TaO(PO4) (P4/n) was studied in r2SCAN+rVV10, where its mass density equals 5.95 g/cm³ and its cohesive energy of the solid equals 6.56 eV atom⁻¹. SiH3(N(CC(F)(F)F)CC(F)(F)F), 200 °C was studied in B3LYP-D3(BJ), where its saddle-point energy on oxide equals 0.76 eV and its reaction energy on oxide equals -0.65 eV.